{"compound": "alpha-molybdenum ditelluride", "method": "rVV10", "min. optical phonon freq. at Γ (imag. as negative) [cm-1]": 23.45}
{"compound": "Pd4Ni3", "space_group": "R-3m", "system": "no spin", "method": "r2SCAN", "remark": "doubtful: it includes the strain energy of another functional's geometry", "E − E(FM start) [meV per Ni atom]": 252.9}